HISS predicts that an N dangling bond (backed by three Ga) with S in place of the N near the interface of Si3N4 on the polar faces of GaN (1.0 Å into the GaN from interface 2, the N face, (000-1), of GaN against Si3N4) (remark: one site in one model; the defect moves or rebonds away from this site; not checked against measurements) has a passivation reaction energy (negative if exothermic) exchanging atoms with orthorhombic S8 and N2 molecules (Fermi level at mid-gap of GaN) of -0.72 eV.